First-principles data

compound; system; theory; remark; result
amorphous MoO3 with 4.1 OH per nm² (a model of molybdenum's native oxide), carrying the product of O-H* + Ru(EtCp)(NC4H4) → O-Ru(EtCp)* + pyrrole; reaction Ru(EtCp)* + H2 → RuH* + EtCpH, 1.46 nm² cell; r²SCAN+rVV10; "not checked against measurements; from a constrained structure, not a true saddle; one patch of a glass that a learned potential made; the precursor's own reaction is doubtful"; "activation barrier from the adsorbed state 0.41 eV; ETS relative to the separated reactants 0.32 eV"
W(110) surface covered by half a monolayer of oxygen on triply coordinated sites in a (2×1) pattern; "tricarbonyl(trimethylenemethane)ruthenium adsorbed on a full inhibitor layer of aniline (bound by aniline → C6H6N* + ½ H2; 3.5 per nm²), less one molecule per cell,, 1.70 nm² cell"; optB88-vdW//r²SCAN+rVV10; not checked against measurements; energy of molecular adsorption, with negative values meaning bound -1.13 eV
OH-terminated wz-CoO(0001), 5.7 bridge-bonded OH per nm², a model for cobalt's native oxide; "reaction Ru(tmm)(CO)3 → C7H5O3Ru* + H* (by C-H scission, and then H2O leaves to the gas; Ru(tmm)(CO)3 = tricarbonyl(trimethylenemethane)ruthenium) at a full inhibitor layer of 3-hexyne (bound by hexyne + H* → C6H11*; 2.8 per nm²), 1.40 nm² cell"; r²SCAN+rVV10; an unconfirmed saddle; "reacting H-O distance at the transition state 1.23 Å; reacting C-Co distance at the transition state 2.08 Å; reacting C-H distance at the transition state 1.40 Å; reacting O-Co distance at the transition state 2.82 Å"
bare Ru(0001); "tricarbonyl(trimethylenemethane)ruthenium adsorbed on a full inhibitor layer of acetone (bound by acetone → C3H5O* + ½ H2; 4.4 per nm²), less one molecule per cell,, 1.57 nm² cell"; optB88-vdW//r²SCAN+rVV10; "not checked against measurements; it binds more strongly between the inhibitors"; energy of molecular adsorption, with negative values meaning bound -0.95 eV
amino-functionalized HfO2(001) (monoclinic phase, μ-NH2 coverage 3.8/nm², μ-OH coverage 3.8/nm²); reaction MoO2Cl2 → MoO2Cl* + Cl*, 1.06 nm² cell; rev-vdW-DF2//r²SCAN+rVV10; "not checked against measurements; the slab has a lower form"; final-state energy with products adsorbed, relative to reactants at infinite separation -1.00 eV
bare TiN(100); "tricarbonyl(trimethylenemethane)ruthenium adsorbed on a full inhibitor layer of iodoethane (bound by EtI → C2H5* + I*; 1.7 per nm²), less one molecule per cell,, 1.78 nm² cell"; r²SCAN+rVV10; "a better pose may have been missed; its electronic state is in doubt"; "shortest O–Ti distance between the molecule and the surface (O in the molecule, Ti in the surface) 2.45 Å; z-position of the precursor Ru relative to the top heavy atom of the undisturbed layer 0.8 Å; sum of the Bader net atomic charges over the adsorbed molecule -0.09 e"
Cu (111), bare; reaction Ru(C6H6)(chd) → Ru(chd)* + C6H6* (Ru(C6H6)(chd) = (benzene)(1,3-cyclohexadiene)ruthenium), 0.88 nm² cell; rev-vdW-DF2//r²SCAN+rVV10; not checked against measurements; final-state energy with products adsorbed, relative to reactants at infinite separation -0.42 eV
amorphous WO3, OH coverage 4.1 nm⁻² (native WOx model); "reaction O-[C6H11]* + HfCl4 → O-HfCl3* + [C6H11]Cl at a full inhibitor layer of 3-hexyne (bound by hexyne + H* → C6H11*; 2.7 per nm²), 1.46 nm² cell, gas at 10 Pa"; transition-state theory on HSE06-D3(BJ)//r²SCAN+rVV10; "not checked against measurements; from a constrained structure, not a true saddle; one patch of a glass that a learned potential made; the separated products may be too high; with estimated vibrations"; "log10 of the site-normalised net rate (s⁻¹) at 150 °C, parallel reactions not considered -18.5; log10 of the site-normalised net rate (s⁻¹) at 250 °C, parallel reactions not considered -15.1; log10 of the site-normalised net rate (s⁻¹) at 350 °C, parallel reactions not considered -12.8"